Computed values

monoclinic Ga2O3, chlorine-sulfur pair (ClO–SO) by HSE06 → total magnetic moment in charge state +3 0 Bohr magnetons, total magnetic moment in charge state +1 0 Bohr magnetons